Calculated properties

r²SCAN+D3(BJ) run on tetragonal Ge1 Ta2 (I4/mcm), (101) facet, 8.0 Å film finished: vacuum work function = 4.01 eV
optB88-vdW run on monoclinic Ag1 Ba1 Sb1 Se3 (P21/m), (010) facet, 10.6 Å film (remark: doubtful: it includes the strain energy of another functional's geometry) finished: γ_surf = 0.68 J/m²
PET-OMAD-S+D3(BJ) (machine-learned potential) run on monoclinic Ga4 S3 Te1 (Cm) finished: G_Hill = 19.39 GPa, Hill Young's modulus E_H = 49.38 GPa, Voigt-Reuss-Hill Poisson ratio ν_VRH = 0.273
DFT (PBEsol) run on orthorhombic Ir1 O8 Ti2 W1 (Cmm2), neutral V_Ti center (site 2 of 2), 24-atom cell, from the pure elements (remark: doubtful: the cell isn't fully relaxed) finished: formation enthalpy = 7.91 eV
hybrid DFT (HSE06) run on PdPtNi6B4 (Amm2) finished: electronic DOS in a window of about ±0.4 eV centered on the Fermi energy = 0.329 states/eV per atom
DFT (PBEsol) run on VPd3Au12 (P4/mmm) finished: electronic DOS in a window of about ±0.4 eV centered on the Fermi energy = 0.536 states/eV per atom, spin polarization near the Fermi level = 27.42 %, maximum spin magnetic moment on a single atom = 2.303 μB
SCAN0 run on rhombohedral magnesium orthogermanate (R-3), neutral V_Mg center (site 2 of 2), 42-atom cell finished: calculated largest energy gap near the Fermi level = 5.976 eV, calculated E_gap (HOMO-LUMO) = 5.976 eV; vs measured: Mg2GeO4 (spinel, Fd-3m): optical gap = 5.1 eV (film, spectroscopic ellipsometry)
HISS run on monoclinic C8 Nb1 Si4 Zr3 (Pm), B_C center (site 1 of 8), 1 in 16 finished: electronic DOS in a window of about ±0.4 eV centered on the Fermi energy = 0.123 states/eV per atom